La₃Pt₄Si₂ in C2/m by r2SCAN meta-GGA → single-crystal elastic constant C46 -7.0 GPa
FePd₈Cu₂ in C2/m by r2SCAN meta-GGA → single-crystal elastic constant C46 2.5 GPa
ZrPd3In2 in P4/mmm by r2SCAN meta-GGA → single-crystal elastic constant C11 167 GPa, single-crystal elastic constant C12 124 GPa, single-crystal elastic constant C13 98.5 GPa, single-crystal elastic constant C33 188 GPa, single-crystal elastic constant C44 40.0 GPa, single-crystal elastic constant C66 70.7 GPa
Ag₃MnF₆ in P2₁/c by r²SCAN+U → single-crystal elastic constant C11 72.1 GPa, single-crystal elastic constant C12 65.5 GPa, single-crystal elastic constant C13 49.4 GPa, single-crystal elastic constant C22 84.0 GPa, single-crystal elastic constant C23 56.6 GPa, single-crystal elastic constant C33 69.6 GPa